Relaxed structures from a DFT study of the reaction Al(N(CH3)2)3* → Al(N(CH3)2)2* + N(CH3)2* on Al/Ni-terminated NiAl(110) precovered with 3.0 (EtCp) per nm²

They can include metastable forms and reference structures, such as a clean host or a free molecule. Learned potentials proposed many of the starting structures, and made any amorphous part.

A slab (Al56C35H45Ni56), relaxed in rev-vdW-DF2 with the first 56 atoms held:
192
Lattice="14.112 0 0 -4.704 11.6418 0 0 0 27.5" pbc="T T F"
Ni 0 0 6
Ni 7.056 0 6
Al 4.704 0.832 6
Al 11.76 0.832 6
Ni 2.352 1.663 6
Ni 9.408 1.663 6
Al 0 2.495 6
Al 7.056 2.495 6
Ni 4.704 3.326 6
Ni 11.76 3.326 6
Al 2.352 4.158 6
Al 9.408 4.158 6
Ni 0 4.989 6
Ni 7.056 4.989 6
Al -2.352 5.821 6
Al 4.704 5.821 6
Ni 2.352 6.652 6
Ni 9.408 6.652 6
Al 0 7.484 6
Al 7.056 7.484 6
Ni -2.352 8.316 6
Ni 4.704 8.316 6
Al 2.352 9.147 6
Al 9.408 9.147 6
Ni 0 9.979 6
Ni 7.056 9.979 6
Al -2.352 10.81 6
Al 4.704 10.81 6
Ni 3.528 0 8.037
Ni 10.584 0 8.037
Al 1.176 0.832 8.037
Al 8.232 0.832 8.037
Ni 5.88 1.663 8.037
Ni 12.936 1.663 8.037
Al 3.528 2.495 8.037
Al 10.584 2.495 8.037
Ni 1.176 3.326 8.037
Ni 8.232 3.326 8.037
Al -1.176 4.158 8.037
Al 5.88 4.158 8.037
Ni 3.528 4.989 8.037
Ni 10.584 4.989 8.037
Al 1.176 5.821 8.037
Al 8.232 5.821 8.037
Ni -1.176 6.652 8.037
Ni 5.88 6.652 8.037
Al 3.528 7.484 8.037
Al 10.584 7.484 8.037
Ni 1.176 8.316 8.037
Ni 8.232 8.316 8.037
Al -1.176 9.147 8.037
Al 5.88 9.147 8.037
Ni -3.528 9.979 8.037
Ni 3.528 9.979 8.037
Al 1.176 10.81 8.037
Al 8.232 10.81 8.037
Al 4.717 0.827 10.024
Ni 9.43 1.606 10.002
Al 7.037 2.477 10.007
Ni 4.705 3.32 9.994
Al 9.403 4.124 9.998
Al 4.719 5.81 10.014
Al 11.746 5.807 10.04
Ni 2.37 6.661 10.032
Ni 4.732 8.331 10.048
Ni 0.036 9.98 10.035
Al 4.738 10.789 10.045
Ni 2.368 11.59 10.023
Al 11.756 0.798 10.127
Ni 2.353 1.671 10.053
Al 0.019 2.491 10.125
Ni 11.804 3.287 10.072
Al 2.349 4.155 10.058
Ni -0.001 4.976 10.096
Ni 7.081 4.979 10.075
Ni 9.372 6.627 10.059
Al 0.061 7.506 10.068
Al 7.065 7.46 10.071
Ni -2.323 8.338 10.068
Al 2.362 9.124 10.116
Al -2.353 10.797 10.078
Ni 9.369 11.611 10.149
Al 9.421 9.122 10.192
Ni 7.078 9.947 10.177
Ni 8.226 3.291 11.894
Ni 10.433 4.941 11.923
Ni 3.576 4.991 11.943
Ni -1.143 6.673 11.897
Ni 3.6 0.013 11.968
Al 8.171 0.903 12.005
Ni 5.883 1.651 11.969
Ni 5.874 6.542 11.977
Ni 3.592 10.037 12.025
Al 1.244 0.813 12.076
Ni 12.935 1.652 12.12
Al 3.606 2.483 12.125
Al 10.539 2.474 12.062
Ni 1.322 3.364 12.125
Al 5.839 4.09 12.113
Al -1.286 4.255 12.139
Al 1.213 5.85 12.107
Al 3.596 7.428 12.074
Al 10.627 7.399 12.059
Al -1.026 9.129 12.126
Al 1.192 10.848 12.113
Ni 5.778 11.557 12.127
Ni 8.189 7.91 12.172
Al 5.912 9.016 12.208
Ni -3.265 9.952 12.238
Al 8.201 10.797 12.223
Ni 1.297 8.313 12.28
Al 8.101 5.543 12.79
H 3.483 10.474 13.774
C 4.611 10.515 13.916
C -0.198 1.645 14.004
C 1.036 2.468 14.029
C 9.411 7.81 13.965
C -3.486 8.682 13.985
C 12.799 2.551 14.071
C 0.636 3.841 14.097
C 8.275 8.672 14.086
C 8.731 10.077 14.144
C -0.828 3.934 14.175
C -3.892 10.045 14.213
C 1.583 8.422 14.346
H 9.307 1.097 14.381
H -2.554 8.305 14.421
H 2.434 9.112 14.35
C 9.781 0.124 14.518
H -0.244 0.674 14.485
H 1.967 2.12 14.48
H 11.832 2.253 14.476
H 7.319 3.917 14.521
H 1.271 4.62 14.519
H 9.457 6.851 14.495
H 7.381 8.34 14.606
H 4.901 8.41 14.686
C 5.189 9.458 14.737
C 7.818 4.842 14.846
H 2.76 6.525 14.776
H 5.316 6.47 14.821
H 8.176 10.716 14.841
H 1.756 0.257 14.932
H 11.605 5.113 14.853
H 0.004 9.937 14.919
H 9.931 4.065 14.978
H -0.946 5.897 15.001
C 1.891 7.144 15.006
C -1.459 4.929 15.126
C 0.416 8.939 15.076
H -2.065 10.43 15.231
C -3.082 10.851 15.218
C 9.169 4.718 15.395
H 5.124 4.932 15.609
C 5.875 11.462 15.633
C 5.606 5.921 15.74
C 5.946 10.05 15.745
C 7.091 5.721 15.766
C 0.993 6.947 16.025
C 0.068 8.055 16.078
H 12.212 0.977 16.44
H 10.648 1.791 16.43
C 9.275 5.563 16.478
H 6.487 9.511 16.523
C 11.131 0.815 16.612
C -1.363 4.448 16.581
C -3.703 10.782 16.621
H 12.12 3.562 16.748
H 0.976 6.102 16.715
C 7.993 6.177 16.709
H -1.98 8.37 16.672
H 9.442 11.306 16.661
H -0.328 4.176 16.843
H 3.949 6.723 16.909
H -3.878 9.739 16.93
C 5.038 6.597 16.985
H 10.171 5.743 17.072
H 5.47 7.596 17.14
C -0.986 8.236 17.134
H -1.694 5.228 17.282
H -3.037 11.252 17.359
H 7.772 6.863 17.527
H -0.633 10.364 17.491
H -1.054 7.318 17.738
H 5.255 6 17.884
C 10.925 0.413 18.076
C -0.689 9.424 18.06
H 9.857 0.263 18.293
H 6.747 11.119 18.314
H 0.28 9.286 18.563
H 11.308 1.193 18.751
H -1.466 9.534 18.831
